First-principles data

compound	space group	system	theory	remark	formation energy E_f [eV]
rhombohedral Hf2Ti2CN3	R3m	neutral Hf vacancy (VHf) (next to 6 N), 32-atom cell, chemical potentials of the pure elements	LDA	doubtful: it includes the strain energy of another functional's geometry	4.16
rhombohedral indium gallium arsenide In4GaAs5	R3m	neutral In vacancy (VIn) (site 2 of 4), 30-atom cell, chemical potentials of the pure elements	MACE-MPA-0+D3(BJ) (machine-learned potential)	-	2.31
trigonal GeSi2C2Sn	P3m1	neutral Ge antisite on the Si site (GeSi) (next to 4 C), 24-atom cell, chemical potentials of the pure elements	PBEsol	-	0.68
hexagonal MoSSe	P-6m2	neutral S vacancy (VS), 24-atom cell, chemical potentials of the pure elements	PBE+D3(BJ)	-	3.52
In3GaO6	R3	neutral Cu interstitial, 40-atom cell, from the pure elements	PBE	-	2.94
Se	P3121	neutral F interstitial, 27-atom cell, from the pure elements	PBE+D4	doubtful: it includes the strain energy of another functional's geometry	-0.63
monoclinic SiCO4	P2	neutral O vacancy (VO) (site 3 of 6), 36-atom cell, chemical potentials of the pure elements	r2SCAN	doubtful: it includes the strain energy of another functional's geometry	5.24
HfTiN	Cmmm	neutral N vacancy (next to 2 Hf and 4 Ti), 24-atom cell, from the pure elements	WC	doubtful: it includes the strain energy of another functional's geometry	4.89
Sn3Ge4Si3	R3m	neutral Sn-on-Si antisite (next to 4 Sn), 30-atom cell, from the pure elements	r2SCAN	doubtful: it includes the strain energy of another functional's geometry	0.18
trigonal indium aluminum nitride In5AlN6	P3m1	neutral In vacancy (VIn) (site 1 of 5), 36-atom cell, chemical potentials of the pure elements	PET-OMat-S+D3(BJ) (machine-learned potential)	-	6.31
monoclinic barium bismuth oxide	C2/m	neutral C interstitial (C_i), 30-atom cell, chemical potentials of the pure elements	r2SCAN	doubtful: it includes the strain energy of another functional's geometry	0.93
α-quartz germanium(IV) oxide	-	neutral Ge vacancy (VGe), 27-atom supercell, Ge-rich conditions	LDA	-	12.50
In2Al3As5	Cm	neutral In vacancy, 30-atom cell, from the pure elements	SevenNet-0+D3(BJ) (machine-learned potential)	-	1.86
rutile-type ruthenia	-	neutral N interstitial (N_i), 24-atom supercell, Ru-rich conditions	PBE	doubtful: it includes the strain energy of another functional's geometry	3.89
tetragonal ThAgPO	P4/nmm	neutral Th vacancy (VTh), 32-atom cell, chemical potentials of the pure elements	PET-MAD-S 1.6 (machine-learned potential)	-	7.46
ScInGaN3	P3m1	neutral In-on-Ga antisite, 24-atom cell, from the pure elements	LDA	doubtful: it includes the strain energy of another functional's geometry	0.47